Calculated properties

HfS2 (Fd-3m), (001) surface, 5.1 Å film by DFT (LDA) -> theoretical smallest direct gap 1.520 eV
LiGaSi (F-43m), (110) face, 4.1 Å film by HISS -> theoretical smallest direct gap 1.017 eV
WTiO4 (P2_1), (001) face, 15.2 Å film by HISS+SOC -> theoretical smallest direct gap 0.737 eV
Ba2MgP2 (Cmc21), (100) surface, 4.4 Å film by BEEF-vdW -> theoretical smallest direct gap 0.659 eV
calcium hexafluorotitanate (CaTiF6) (Fm-3m), (001) face, 4.1 Å film by DFT (LDA) -> theoretical smallest direct gap 4.742 eV
CuSnBiTe3 (P2_1/m), (010) face, 4.2 Å film by hybrid DFT (HSE06) -> theoretical smallest direct gap 1.485 eV
CuIrS2 (C2/m), (100) face, 11.7 Å film by hybrid DFT (HSE06) -> theoretical smallest direct gap 1.822 eV
Cu2CdSiS3Se (Cm), (010) face, 3.9 Å film by r²SCAN+D3(BJ)-ATM -> theoretical smallest direct gap 2.224 eV